Calculated properties

interstitial Cu in a-C:H (36 at.% H) (charge +1, mean over cells) was studied in DFT-r2SCAN (remark: the glass is a bond-switching model), where its Bader charge on the copper (Cu) atom before migration equals 0.61 e, its total spin moment at the initial state (IS) of the hop equals 0 Bohr magnetons, its nearest-neighbour distance of Cu in the initial state of migration equals 2.02 angstrom and its strain energy of the glass in the initial state of migration equals -0.33 eV. Within r²SCAN on r²SCAN+rVV10 geometries, a surface Cu atom (bonded to 9 Cu, and to N of the adsorbate; 0.2 Å above the adsorbate-free surface's top heavy atom) beside intact adsorbed imidazole on bare Cu(111) slab (coverage 1.14 per nm²) is found to have a ground-state QTAIM charge of Cu of 0.18 e and a Q_Bader of Cu (final state, incl. core-hole charge) of 0.68 e. Within DFT-r2SCAN, Cu on Ti's site in amorphous TiSi (mean over sites) (remark: a learned potential made the glass) is found to have a net Bader charge of Cu of -0.24 e, a Cu Bader volume of 14.3 Å^3, an atomic magnetic moment of Cu of 0.0 Bohr magnetons and a minimum interatomic distance to Cu of 2.42 angstrom. Within DFT-r2SCAN, copper in place of an niobium atom in amorphous Ni₆₀Nb₄₀ (mean over sites) (remark: a learned potential made the glass) is found to have a net Bader charge of Cu of -0.24 e, a Cu Bader volume of 13.8 Å^3, an atomic magnetic moment of Cu of 0.0 Bohr magnetons and a minimum interatomic distance to Cu of 2.56 angstrom. Within DFT-r2SCAN, vacancy-mediated Cu diffusion in TiN (Fm3̄m) (on Ti's site, paired with a vacancy of Ti) is found to have a Q_Bader(Cu), lowest-energy state of 0.76 e, a magnetic moment of Cu in the lowest-energy state of 0.0 Bohr magnetons, a ground-state relaxation volume of -2.7 Å^3 and a shortest Cu-N distance in the lowest-energy state of 2.01 angstrom. an extra Cu atom in amorphous La2Si2O7 (charge +2, mean over cells' lowest sites) was studied in DFT-r2SCAN (remark: a learned potential made the glass), where its net Bader charge of Cu equals 1.15 e and its N↑ − N↓ equals 1 Bohr magnetons. Within DFT-r2SCAN, a vacancy of O next to a vacancy of O in Cu2O (Pn-3m) (charge 0) (remark: the vacancy's electrons may be shared out unevenly) is found to have a Cu Bader charge averaged over 6 atoms located 1.9 Å from the center of the defect of 0.25 e, a Cu Bader charge averaged over 2 atoms located 3.3 Å from the center of the defect of 0.24 e, an O Bader charge averaged over 6 atoms located 3.3 Å from the center of the defect of -1.10 e, a Cu Bader charge averaged over 6 atoms located 3.5 Å from the center of the defect of 0.56 e and an O Bader charge averaged over 2 atoms located 5.3 Å from the center of the defect of -1.11 e. Within r²SCAN+rVV10, single Cu atom on freestanding pristine monolayer HfSe₂ in the 1T phase (where it lands) is found to have a net Bader charge of Cu of 0.27 e, a shortest Cu–Se interatomic distance of 2.31 angstrom and a shortest Cu–Hf interatomic distance of 2.87 angstrom. Within DFT-r2SCAN, an interstitial Cu atom in organosilicate glass (SiCOH) with CH3:Si = 1:1 (charge 0, mean over cells) (remark: the glass is a bond-switching model) is found to have a Bader charge on the copper (Cu) atom before migration of 0.64 e, a total spin moment at the initial state (IS) of the hop of 1 Bohr magnetons, a nearest-neighbour distance of Cu in the initial state of migration of 1.53 angstrom and a strain energy of the glass in the initial state of migration of 4.91 eV. Cuᵢ diffusion in HfC (Fm3̄m) was studied in DFT-r2SCAN, where its Bader atomic charge of copper in the transition-state configuration equals -0.01 e, its magnetic moment of Cu at the transition state equals 0.0 Bohr magnetons, its relaxation volume ΔV_rel at the transition state equals 18.2 Å^3, its shortest Cu-C interatomic distance at the saddle point equals 1.84 angstrom and its shortest Cu-Hf interatomic distance at the saddle point equals 2.16 angstrom. Within DFT-r2SCAN, an added Cu atom in a-SiOCN (11% H) (charge -1, mean over cells' lowest sites) (remark: the glass is a bond-switching model) is found to have a net Bader charge of Cu of 0.25 e and a N↑ − N↓ of 0 Bohr magnetons. Within DFT-r2SCAN, an additional copper atom in the amorphous Ge₂As₃Se₅ matrix (charge 0, mean over cells) (remark: a learned potential made the glass; charge or spin leaves the guest in some cells) is found to have an atoms-in-molecules charge of Cu at the migration TS of 0.41 e, a saddle-point net spin moment for migration of 1 Bohr magnetons, a d_min(Cu–X), X = any atom, migration saddle point of 2.41 angstrom and a distortion energy of the amorphous matrix at the saddle point for migration of 1.03 eV. an additional copper atom in the amorphous Zr₂Al₂O₇ matrix (charge +1, mean over cells' lowest sites) was studied in DFT-r2SCAN (remark: a learned potential made the glass), where its net Bader charge of Cu equals 0.72 e and its N↑ − N↓ equals 0 Bohr magnetons. Within DFT-r2SCAN, vacancy-mediated Cu diffusion in Re (P6₃/mmc) (on Re's site, paired with a vacancy of Re) is found to have a Bader atomic charge of copper in the transition-state configuration of -0.16 e, a magnetic moment of Cu at the transition state of 0.0 Bohr magnetons, a relaxation volume ΔV_rel at the transition state of -6.1 Å^3 and a shortest Cu-Re interatomic distance at the saddle point of 2.55 angstrom. Within DFT-r2SCAN, an additional copper atom in the amorphous GeO₂ matrix (charge +1, mean over cells' lowest sites) (remark: a learned potential made the glass) is found to have a net Bader charge of Cu of 0.74 e and a N↑ − N↓ of 0 Bohr magnetons. Within DFT-r2SCAN, Cu on W's site at the coherent twin boundary on (112) in W (Im3̄m) is found to have a QTAIM charge of Cu in the site adjacent to the fault plane of -0.23 e, a shortest interatomic distance from Cu at the site adjacent to the fault plane (closest site) of 2.718 angstrom, a Bader charge of Cu far from the fault of -0.23 e, a d_NN(Cu) far from the fault of 2.752 angstrom and a relaxation volume Ω_rel in the bulk-like region distant from the fault of -3.0 Å^3.